Calculated properties

[r2SCAN] GaGe4V20S40 (I-4): average volume per atom = 18.0 Å³ per atom